First-principles data

Formula & Symmetry & Case & Theory & Volume [Å³ per atom] \\
\hline
NiPt & Pm$\bar{3}$m & - & HSE06 & 12.8 \\
GeNb$_2$SiSb$_2$ & P$\bar{4}$m2 & - & PET-OMat-S (machine-learned potential) & 19.0 \\
InSn & P4/mmm & 1 GPa & HSE06 & 26.6 \\
SrCaTi$_2$O$_6$ & Pmc2$_1$ & - & r2SCAN & 11.6 \\
MgPt$_2$In & I4/mmm & biaxial ε$_∥$ = +1.5%, (001) plane & optB88-vdW & 17.1 \\
Ar & Pm$\bar{3}$n & - & vdW-DF2 & 37.9 \\
Au2CdSnS3Te & Cm & - & WC & 25.3 \\
Si2Se3S & P21 & - & r²SCAN+D3(BJ) & 25.6 \\
Mg$_2$Zn$_3$CdS$_2$Se$_4$ & P1 & biaxial ε$_∥$ = -1.5%, (100) plane & r2SCAN & 23.2 \\
HfPdAgIn & F-43m & - & HSE06 & 18.3 \\
Ti3Pd5 & P4/mmm & +3% biaxial strain in the (001) plane & MEAM (force field) & 15.6 \\
B$_4$As$_3$P & Cm & - & PET-OMAD-S (machine-learned potential) & 13.1 \\
Zr3S5Te & P3m1 & -1.5% uniaxial strain along [11-20] & LDA & 21.9 \\
CaAg$_2$GeS$_4$ & I222 & - & r2SCAN & 21.9 \\
Zr$_6$GaSi & P$\bar{6}$m2 & - & vdW-DF-cx & 19.7 \\
Na2CdI4 & I-42m & - & PET-OMat-S (machine-learned potential) & 49.6 \\